First-principles data

| Compound | Symmetry | Case | Method | Remark | Result |
|---|---|---|---|---|---|
| Be3 Mg1 O4 | Pm, monoclinic | - | GGA-PBE | doubtful: it includes the strain energy of another functional's geometry | ΔH<sub>f</sub> -2.56 eV/atom |
| As2 In3 Sb1 | P3m1, trigonal | -1.5% strain applied along the [11-20] axis | GGA-PBEsol | - | lattice parameter a 4.416 Å; c lattice constant 10.84 Å; theoretical density 5.651 g/cm3; avg. NN distance r<sub>NN</sub> 2.661 Å; shortest bond length from Sb to its first coordination sphere 2.757 Å; longest Sb bond length in the first coordination shell 2.818 Å |
| Co1 Mn3 Ni4 | Cmmm, orthorhombic | biaxially strained by +1.6% in the (001) plane | GGA-PBE | - | lattice parameter a 5.381 Å; cell parameter along the b axis 13.77 Å; c lattice constant 2.630 Å; theoretical density 7.814 g/cm3; avg. NN distance r<sub>NN</sub> 2.528 Å; shortest bond length from Co to its first coordination sphere 2.512 Å |
| HfGeO<sub>4</sub> (hafnium germanate) | I-4m2, tetragonal | - | GW (G0W0 from PBE) | - | calculated lowest direct bandgap 5.604 eV |
| Cu1 Ga1 S1 Se1 | Cc, monoclinic | under 2 GPa pressure | GGA-PBEsol | - | harmonic average of the effective mass of holes over crystal directions 0.242 m0 |
| Al2 N1 P1 | P3m1, trigonal | biaxially strained by +1.5% in the (0001) plane | HSE06+D3(BJ) | - | calculated band gap E<sub>g</sub> 0.34 eV |
| C6 Si5 Sn1 | P31m, trigonal | - | GGA-PBEsol | - | effective mass of electrons 0.38 m0 |
| B4 Fe2 Ni1 Pt1 | Pm, monoclinic | - | GGA-PBEsol | - | cell volume per atom 8.4 Å^3/atom |